compound & symmetry & case & functional & result \\
\hline
YBi3O6 & R-3 & interstitial Na & the study of a defect (r²SCAN, against HSE06's band edges) & E_form (mid-gap Fermi level, growth conditions favoring the defect) 0.59 eV; mid-gap formation enthalpy ΔHf of the Na interstitial (Δμ_Na = 0 relative to the element) -1.05 eV \\
KAl3O5 & P212121, orthorhombic & hydrogen interstitial defect & the study of a defect (r²SCAN, against HSE06's band edges) & E_form (mid-gap Fermi level, growth conditions favoring the defect) 0.83 eV \\
MgBe3Po2Te2 & P3m1 & interstitial H & the study of a defect (r²SCAN+rVV10, against HSE06's band edges) & E_form (mid-gap Fermi level, growth conditions favoring the defect) 0.62 eV \\
BiAlSiO5 & P21/c, monoclinic & magnesium-for-aluminum substitution & the study of a defect (r²SCAN, against HSE06's band edges, with one trapped carrier's self-interaction removed) & E_form (mid-gap Fermi level, growth conditions favoring the defect) -0.12 eV \\
LiAlSi2As4 & Pc, monoclinic & indium-for-aluminum substitution & the study of a defect (r²SCAN, against HSE06's band edges) & E_form (mid-gap Fermi level, growth conditions favoring the defect) -0.04 eV \\
beryllium nitride & Ia-3, cubic & lithium-for-beryllium substitution & the study of a defect (r²SCAN, against HSE06's band edges, with one trapped carrier's self-interaction removed) & E_form (mid-gap Fermi level, growth conditions favoring the defect) 0.66 eV \\
GeO2 & Pa-3 & Ga on Ge's site & the study of a defect (r²SCAN, against HSE06's band edges, with one trapped carrier's self-interaction removed) & E_form (mid-gap Fermi level, growth conditions favoring the defect) 2.01 eV \\
BaAu2SiSe4 & I222, orthorhombic & hydrogen interstitial defect & the study of a defect (r²SCAN+rVV10, against HSE06's band edges) & E_form (mid-gap Fermi level, growth conditions favoring the defect) 1.01 eV \\
olivine-type beryllium aluminate & - & neon interstitial defect & the study of a defect (r²SCAN, against HSE06's band edges) & E_form (mid-gap Fermi level, growth conditions favoring the defect) 5.12 eV; energy to form the interstitial from its elemental reservoir at a mid-gap Fermi level 5.12 eV \\
ZnGaPS & Pmn21, orthorhombic & copper-for-zinc substitution & the study of a defect (r²SCAN, against HSE06's band edges, with one trapped carrier's self-interaction removed) & E_form (mid-gap Fermi level, growth conditions favoring the defect) -0.15 eV \\
Tl2PbTiO4 & Pmn21, orthorhombic & nitrogen-for-oxygen substitution & the study of a defect (r²SCAN, against HSE06's band edges) & E_form (mid-gap Fermi level, growth conditions favoring the defect) 2.60 eV \\
LiMg4Cd2AlTe8 & I-4m2, tetragonal & antimony-for-tellurium substitution & the study of a defect (r²SCAN+rVV10, against HSE06's band edges, with one trapped carrier's self-interaction removed) & E_form (mid-gap Fermi level, growth conditions favoring the defect) 0.93 eV \\
SrPbW2O8 & I-4, tetragonal & potassium-for-strontium substitution & the study of a defect (r²SCAN, against HSE06's band edges) & E_form (mid-gap Fermi level, growth conditions favoring the defect) -0.12 eV \\
Sr2Sc2O5 & Ima2, orthorhombic & nitrogen-for-oxygen substitution & the study of a defect (r²SCAN, against HSE06's band edges) & E_form (mid-gap Fermi level, growth conditions favoring the defect) 1.71 eV \\
Zn2BPN4 & Pc, monoclinic & hafnium-for-boron substitution & the study of a defect (r²SCAN, against HSE06's band edges) & E_form (mid-gap Fermi level, growth conditions favoring the defect) 2.73 eV \\
AgGa2O3(OH) & Pmn21, orthorhombic & zinc-for-gallium substitution & the study of a defect (r²SCAN+rVV10, against HSE06's band edges) & E_form (mid-gap Fermi level, growth conditions favoring the defect) 0.78 eV \\
bismuth tungstate & Aea2, orthorhombic & fluorine interstitial defect & the study of a defect (r²SCAN, against HSE06's band edges) & E_form (mid-gap Fermi level, growth conditions favoring the defect) 1.92 eV; mid-gap formation enthalpy ΔHf of the F interstitial (Δμ_F = 0 relative to the element) -0.91 eV \\
calcite calcium carbonate & - & hydrogen interstitial defect & the study of a defect (r²SCAN, against HSE06's band edges) & E_form (mid-gap Fermi level, growth conditions favoring the defect) 1.74 eV \\
Sc4Hf3O12 & R3, rhombohedral & copper interstitial defect & the study of a defect (r²SCAN, against HSE06's band edges) & E_form (mid-gap Fermi level, growth conditions favoring the defect) 2.68 eV; mid-gap formation enthalpy ΔHf of the Cu interstitial (Δμ_Cu = 0 relative to the element) 2.68 eV \\
TlDy2InSe4 & R-3m, rhombohedral & hydrogen interstitial defect & the study of a defect (r²SCAN+rVV10, against HSE06's band edges) & E_form (mid-gap Fermi level, growth conditions favoring the defect) 1.13 eV; formation energy of H_i⁺ at the VBM 1.98 eV \\
zinc iodide & P1, triclinic & tellurium-for-iodine substitution & the study of a defect (r²SCAN+rVV10, against HSE06's band edges, with one trapped carrier's self-interaction removed) & E_form (mid-gap Fermi level, growth conditions favoring the defect) 0.21 eV \\
HgZnSbI & Pmma, orthorhombic & hydrogen interstitial defect & the study of a defect (r²SCAN+rVV10, against HSE06's band edges) & E_form (mid-gap Fermi level, growth conditions favoring the defect) 0.98 eV \\
K2Au2TiTe4 & P42/mcm, tetragonal & hydrogen interstitial defect & the study of a defect (r²SCAN+rVV10, against HSE06's band edges) & E_form (mid-gap Fermi level, growth conditions favoring the defect) 1.69 eV \\
LiAl3As2Se2 & P-4m2, tetragonal & germanium-for-arsenic substitution & the study of a defect (r²SCAN+rVV10, against HSE06's band edges, with one trapped carrier's self-interaction removed) & E_form (mid-gap Fermi level, growth conditions favoring the defect) 0.69 eV \\
Ge5As4 & Pnma & In on Ge's site & the study of a defect (r²SCAN, against HSE06's band edges) & E_form (mid-gap Fermi level, growth conditions favoring the defect) 0.91 eV \\
Be3Se2S & Imm2, orthorhombic & lithium-for-beryllium substitution & the study of a defect (r²SCAN+rVV10, against HSE06's band edges, with one trapped carrier's self-interaction removed) & E_form (mid-gap Fermi level, growth conditions favoring the defect) 0.07 eV \\
Cu2SiSe3 & Cmc21, orthorhombic & hydrogen interstitial defect & the study of a defect (r²SCAN+rVV10, against HSE06's band edges) & E_form (mid-gap Fermi level, growth conditions favoring the defect) 1.28 eV \\
Sc2WO6 & P321 & interstitial F & the study of a defect (r²SCAN, against HSE06's band edges) & E_form (mid-gap Fermi level, growth conditions favoring the defect) 2.14 eV; mid-gap formation enthalpy ΔHf of the F interstitial (Δμ_F = 0 relative to the element) -0.87 eV \\
Rb2ScAl9C2Se12 & P-4m2 & B on C's site & the study of a defect (r²SCAN, against HSE06's band edges, with one trapped carrier's self-interaction removed) & E_form (mid-gap Fermi level, growth conditions favoring the defect) 1.11 eV \\
ZnBeTe2 & Pna21 & interstitial H & the study of a defect (r²SCAN, against HSE06's band edges) & E_form (mid-gap Fermi level, growth conditions favoring the defect) 1.68 eV \\
indium monoselenide & R-3m, rhombohedral & hydrogen interstitial defect & the study of a defect (r²SCAN+rVV10, against HSE06's band edges) & E_form (mid-gap Fermi level, growth conditions favoring the defect) 1.68 eV \\
LiAgZnGeS4 & Pc, monoclinic & gallium-for-germanium substitution & the study of a defect (r²SCAN, against HSE06's band edges, with one trapped carrier's self-interaction removed) & E_form (mid-gap Fermi level, growth conditions favoring the defect) 0.19 eV \\